Calculated properties

We ran DFT-PBEsol on Ni₂FeMn (I4̄m2) ((001) in-plane biaxial strain of +2.4%) (remark: not the ground state) and found that its unit-cell parameter a is 3.576 Å, its lattice parameter c is 7.111 Å, its density ρ is 8.331 g/cm³, its mean nearest-neighbour (NN) spacing is 2.522 Å, its minimum first-shell distance around Fe is 2.522 Å and its distance from Fe to its farthest first-shell neighbor is 2.529 Å.
We ran DFT-HSE06 on CuAu-I ordered GaInAs₂ (P4̄m2) ((001) biaxial strain, ε_∥ = +1.6%, ε_⊥ = 0) and found that its calculated energy gap is 0.5 eV. Experiment gives unstrained Ga0.5In0.5As (alloy, F-43m) a band gap of 0.81 eV.